Calculations on H at the Σ5 (310)[001] symmetric tilt grain boundary in fcc Rh (most stable interstitial site, one solute atom per 0.91 nm²) with r²SCAN (remark: this method missed its lab check) yield an energy change on moving the solute from an interstitial site in bulk Rh to the segregation site of -0.36 eV.